Simulation summary

GGA-PBEsol run on Ir1 Sn1 Te1 in P2₁/c, No. 14, -1.5% equibiaxial strain in (001) finished: computed E_gap = 0.17 eV
GGA-PBEsol run on Ag3 La2 Pt4 Zn1 in C222, No. 21 finished: computed E_gap = 0.00 eV
HSE run on O6 Pb1 Pt1 W1 in P312, No. 149 finished: computed E_gap = 2.94 eV
GGA-PBEsol run on Ti3Mo2Pt in P4/mmm, at 2 GPa finished: computed E_gap = 0.00 eV
PBEsol+DMFT run on O3 Pd1 Sr1 in P6₃22, No. 182 finished: computed E_gap = 2.70 eV
r²SCAN run on Nb1 Ni2 Zn1 in P4/mmm, No. 123 finished: computed E_gap = 0.00 eV
vdW-DF3-opt2 run on Cu5Si in P-62m finished: computed E_gap = 0.00 eV
r²SCAN run on Ag1 Cu2 Zn3 in P4/mmm, No. 123 finished: computed E_gap = 0.00 eV